crystal, symmetry, system, theory, "defect's acceptor level, above the valence-band top [eV]", "defect's deepest level, from the nearer band edge [eV]"
ZnBeGe2N4, Pc, Ga-for-Ge substitution, "r2SCAN, against HSE06's band edges", 0.70, 0.70